formula, symmetry, theory, shear modulus [GPa], Young's modulus [GPa]
AlCdMg14, "P-6m2, No. 187", DFT (r2SCAN), 23, 59
fergusonite gadolinium orthoniobate, -, DFT (r2SCAN), 59, 156
Mo3W2, "I4/mmm, No. 139", DFT (r2SCAN), 141, 364
AsNV3, "Cmcm, No. 63", DFT (r2SCAN), 81, 207